Calculated properties

Calculations on MgAl2Se4 [I-42m, no. 121] with r2SCAN and r2SCAN+rVV10 yield an optical permittivity ε_opt of 5.01, an ionic contribution to the dielectric constant of 2.43, a refractive index n of 2.24, a birefringence δ of 0.073, a sub-bandgap reflectance of 0.146 and an electronic polarizability α_e of 23.8 Å³ per formula unit.

Calculations on GeSbS [Pnna, no. 52] (T = 300 K) with r2SCAN+rVV10 yield a third-order force as a percentage of the second-order force for classical thermal displacements of 16, a percentage contribution of four-phonon processes to the scattering of heat-carrying phonons of 12 and a percentage contribution of tunneling to thermal conductivity of 3.

With DFT-r2SCAN, we obtain for MoRu7 [P-6m2, no. 187] (T = 600 K) (remark: metallic, and in good metals electrons carry most of the heat; by r2SCAN, their part is 56 W/(m K) at 300 K; the lattice part leaves out scattering by electrons, so may be too high) a phonon thermal conductivity (κ_ph) of 14 W m-1 K-1, an isotope-pure lattice thermal conductivity (LTC) of 17 W m-1 K-1, a lattice thermal conductivity at a grain size of 100 nm of 11 W m-1 K-1, a lattice component of thermal diffusivity of 4.8 mm²/s, a volumetric heat capacity at constant volume of 2.96 MJ/(m³ K) and an anharmonic phonon line width in % of frequency (heat-capacity-weighted average) of 0.51.

With DFT-r2SCAN, we obtain for MnGa [R-3m, no. 166] (T = 300 K) a third-order force as a percentage of the second-order force for classical thermal displacements of 19, a percentage contribution of four-phonon processes to the scattering of heat-carrying phonons of 10 and a percentage contribution of tunneling to thermal conductivity of 23.

Calculations on MgCoTeO6 [P-31c, no. 163] with r2SCAN+U yield a V/N of 10.5 Å^3/atom.

With DFT-r2SCAN, we obtain for half-Heusler TiPtGe [F-43m, no. 216] an elastic tensor component C11 of 227 GPa, an elastic tensor component C12 of 138 GPa and an elastic tensor component C44 of 88.7 GPa.

With r2SCAN+U, we obtain for Sr3Ni2O5 [Immm, no. 71] a NN Ni–O separation of 1.89 Å and a NN Sr–O separation of 2.52 Å.

Calculations on NiTi3S6 [P-31c, no. 163] with DFT-r2SCAN (remark: without LO-TO splitting) yield a maximum zone-center phonon frequency (no LO-TO splitting) of 404 cm-1.

With r2SCAN+SOC, we obtain for hole carriers in YInSe2 [R-3m, no. 166] (remark: The undoped crystal's own electrons and holes change the coefficient by 10 μV/K or more up to 10¹⁸ per cm³ at 900 K, and the second set's often at heavier doping and lower temperature too. Those values hang on the gap, and on giving electrons and holes the same relaxation time. r2SCAN usually makes a gap too narrow. HSE06 gives these bands a gap of 1.15 eV) a 300 K Seebeck coefficient when doped to 1e+18 carriers per cubic centimeter of 318 μV/K, a 300 K Seebeck coefficient when doped to 1e+19 carriers per cubic centimeter of 140 μV/K and a 300 K Seebeck coefficient when doped to 1e+20 carriers per cubic centimeter of 39 μV/K.

With DFT-r2SCAN, we obtain for RuSi4P4 [P1] (at 300 K) a median mean free path of heat-carrying phonons of 210 nm, a median v_g (heat carriers) of 4.4 km s⁻¹ and a median phonon scattering time for heat-carrying modes of 44 ps.

With DFT-r2SCAN, we obtain for dehydrated K-natrolite (K2Al2Si3O10) an elastic tensor component C44 of 18.0 GPa, an elastic tensor component C55 of 16.4 GPa and an elastic tensor component C66 of 36.4 GPa.

Calculations on LaCuZnP2 [P3m1, no. 156] (T = 300 K) with DFT-r2SCAN yield a median group velocity of heat-carrying phonons along the direction of lowest thermal conductivity of 1.8 km s⁻¹ and a τ_median of heat carriers along the axis of smallest κ of 15 ps.

With r2SCAN+SOC, we obtain for Ca3Al2P4 [C2/c, no. 15] a ratio of electrical conductivity to relaxation time at 900 K without doping of 0.00034 ×10¹⁸ per Ω m s.

Calculations on olivine-type Mg2SiS4 [Pnma] (at 600 K) with DFT-r2SCAN yield a phonon thermal conductivity (κ_ph) of 2.5 W m-1 K-1, an isotope-pure lattice thermal conductivity (LTC) of 2.5 W m-1 K-1, a lattice thermal conductivity at a grain size of 100 nm of 2.1 W m-1 K-1, a lattice component of thermal diffusivity of 1.2 mm²/s, a volumetric heat capacity at constant volume of 1.99 MJ/(m³ K) and an anharmonic phonon line width in % of frequency (heat-capacity-weighted average) of 3.5.

With r2SCAN+rVV10, we obtain for Sc2Te3 [P2_1/m, no. 11] an rms vibrational amplitude of scandium along a single axis at T = 0 K of 0.049 Å and an rms vibrational amplitude of tellurium along a single axis at T = 0 K of 0.039 Å.

With DFT-r2SCAN, we obtain for TmCuS2 [Pnma, no. 62] (T = 300 K) a phonon thermal conductivity (κ_ph) of 2.1 W m-1 K-1, an isotope-pure lattice thermal conductivity (LTC) of 2.1 W m-1 K-1, a lattice thermal conductivity at a grain size of 100 nm of 1.5 W m-1 K-1, a lattice component of thermal diffusivity of 1.1 mm²/s, a volumetric heat capacity at constant volume of 1.93 MJ/(m³ K) and an anharmonic phonon line width in % of frequency (heat-capacity-weighted average) of 4.5.

Calculations on NbV3O8 [Cm, no. 8] with r2SCAN+U and HSE06 yield an elastic tensor component C11 of 252 GPa, an elastic tensor component C12 of 112 GPa, an elastic tensor component C13 of 128 GPa, an elastic tensor component C22 of 305 GPa, an elastic tensor component C23 of 101 GPa and an elastic tensor component C33 of 264 GPa.

Calculations on chalcopyrite AgAlS2 [I-42d, no. 122] with DFT-r2SCAN yield a maximum phonon frequency of 492 cm-1, a highest longitudinal-optic mode frequency at the Brillouin zone centre of 492 cm-1, a phonon band center of 230 cm-1, a Debye temperature from the mean phonon frequency of 442 K, a width of the largest phonon bandgap of 40 cm-1 and a zero-point vibrational energy of 42.8 meV/atom.

With DFT-r2SCAN, we obtain for ErCoSi2 [Cmcm, no. 63] an Eliashberg coupling constant λ of 0.47, a relative contribution of the three lowest phonon branches to λ of 22 %, a superconducting T_c without 4f moments of 0.99 K, a superconducting transition temperature from an anisotropic calculation without 4f moments of 1.1 K, a McMillan T_c neglecting 4f magnetic moments of 1.2 K and a T_c (Allen-Dynes, no 4f moments) of 1.2 K.

Calculations on natrolite (Na2Al2Si3O10·2H2O) with DFT-r2SCAN yield an elastic tensor component C11 of 78.1 GPa, an elastic tensor component C12 of 28.4 GPa, an elastic tensor component C13 of 37.4 GPa, an elastic tensor component C22 of 79.8 GPa, an elastic tensor component C23 of 36.8 GPa and an elastic tensor component C33 of 142 GPa.

Measurements on Ca3Al2Si3O12 (Ia-3d) find a density of 3.53 g/cm³ (garnet (grossularite), natural mineral, specific gravity). Calculations on grossular (Ca3Al2Si3O12) with DFT-r2SCAN yield an E above hull of 0.0 meV/atom, a cohesive energy of 6.39 eV per atom and a calculated density of 3.60 g/cc.

Calculations on ScNi4Cd [F-43m, no. 216] with DFT-r2SCAN yield a ħΩ_p of 3.8 eV, a ⟨v_F²⟩^(1/2) of 0.35 ×10⁶ m/s, a total density of states at E_F (spin up + spin down) of 0.59 per eV per atom, an Eliashberg coupling constant λ of 0.14, an electron–phonon transport coupling constant λ_tr of 0.16 and a phonon energy at 50% of the integrated transport EPC strength λ_tr of 19 meV.

Calculations on CsNaPH [P3m1] with r2SCAN+rVV10 yield a r.m.s. amplitude of thermal vibration of Cs along the c-axis at T = 298 K of 0.166 Å, an rms displacement of Cs perpendicular to c at 298 K of 0.161 Å, a r.m.s. amplitude of thermal vibration of Na along the c-axis at T = 298 K of 0.189 Å, an rms displacement of Na perpendicular to c at 298 K of 0.153 Å, a r.m.s. amplitude of thermal vibration of P along the c-axis at T = 298 K of 0.174 Å and an rms displacement of P perpendicular to c at 298 K of 0.132 Å.

Calculations on K2NaAlP2 [Ibam, no. 72] with r2SCAN+rVV10 yield a formation energy from the elements of -0.71 eV per atom.